Computed values

SevenNet-l3i5 (machine-learned potential) gives Ru2PtAl3 [P4/mmm, No. 123] a volume of 13.8 Å³ per atom. PBEsol+DMFT gives Sr2HfNbO6 [P4/mmm, No. 123] a largest lasting moment of a d shell in the paramagnet of 0.370 μB, a largest instantaneous moment of a d shell of 1.495 μB and a mass enhancement of the quasiparticles of 1.392.